Simulation summary

## a shorted capacitor of polar (Pca21) Hf0.5Zr0.5O2 (111) between Pt(111) electrodes, 6 cation planes thick, ordered alloy, fcc Pt strained to fit the film, abrupt single-domain model, polarization counted from cubic fluorite, at the interface that the polarization points away from
r2SCAN+rVV10 results
remark: not checked against measurements; an electrode reconstructed
areal density of Zr(film)–Pt(electrode) contacts: 8.8 per nm²
shortest Zr(film)–Pt(electrode) distance: 3.09 Å
mean contact distance between the film's zirconium and the electrode's platinum atoms: 3.33 Å